crystal, case, method, remark, stable charge with the Fermi level at the VBM of amorphous In2O3 [e], stable charge with the Fermi level at the CBM of amorphous In2O3 [e]
substitutional Ge on an In site near the amorphous HfO2/amorphous In2O3 interface, "d_int = 3.1 Å (in a-In2O3, from interface #1)", HISS, one site in one model; shallow levels aren't counted; includes a wider rearrangement of the stack, 3, 1